Computed values

Formula & System & Functional & Remark & Result \\
\hline
sinoite (Si2N2O) & defect pair of a substitutional C impurity at the N site and an O vacancy defect, charge 0, spin 1/2, about C1 symmetry, nucleus: Si with 1 O at 1.63 Å, 2 N at 1.72 Å and 1 C at 1.82 Å, 1.82 Å from the atom with the most spin & r2SCAN on HSE06 geometries & the isotropic part lacks core polarization & A_iso(²⁹Si) 37.0 MHz; anisotropic part b of the silicon-29 hyperfine interaction (where A∥ = a + 2b) 0.93 MHz \\
the gas-phase reaction InCpMe2 → InMe2 + Cp & - & r2SCAN-D4//PBE0-D3(BJ) & not checked against measurements & DH_298 (bond dissociation enthalpy) 240.9 kJ mol⁻¹ \\
*N2H4 → *NH2NH + *H on the Hf/N-terminated HfN(100) facet & - & harmonic transition-state theory on r2SCAN+rVV10//rev-vdW-DF2 & the same calculation in rev-vdW-DF2 missed its lab check on barriers; the barrier may be too low, as DFT didn't follow the whole path & log₁₀ of the surface reaction probability per collision from the gas phase at 300 °C 0.0 \\
solid Ti(C14H19)Cl3 (C14H19 has SMILES CC1=C(C)C(C)c2c1c(C)[c-](C)c2C) & molecular crystal, space group P212121, 4 formula units per primitive cell & rev-vdW-DF2 & - & mean Ti-Cl bond length 2.254 Å; mean Ti-C bond length 2.357 Å; shortest intermolecular C···H distance 2.70 Å; closest intermolecular H···H contact 2.17 Å; shortest intermolecular Cl···H distance 2.87 Å; shortest intermolecular Ti···C distance 4.37 Å \\